DFT results

* hexagonal tantalum nitride (P6̄2m), He interstitial defect (Heᵢ), in equilibrium with helium at 1 bar, assuming no compound precipitates: RPBE on rescaled r2SCAN geometries (remark: not checked against measurements) common logarithm of the equilibrium He-to-host atom ratio in solid solution at 100 °C -75.2, common logarithm of the equilibrium He-to-host atom ratio in solid solution at 400 °C -44.5, common logarithm of the equilibrium He-to-host atom ratio in solid solution at 800 °C -30.3
* hexagonal palladium silicide (P6̄2m), He interstitial defect (Heᵢ), in equilibrium with helium at 1 bar, assuming no compound precipitates: PBEsol on rescaled r2SCAN geometries (remark: not checked against measurements) common logarithm of the equilibrium He-to-host atom ratio in solid solution at 100 °C -42.0, common logarithm of the equilibrium He-to-host atom ratio in solid solution at 400 °C -26.2, common logarithm of the equilibrium He-to-host atom ratio in solid solution at 800 °C -18.9